Calculations on B<sub>4</sub>P<sub>2</sub>AsSb (Amm2) with DFT-r2SCAN yield a reciprocal of the direction-averaged inverse hole effective mass of 0.244 m0.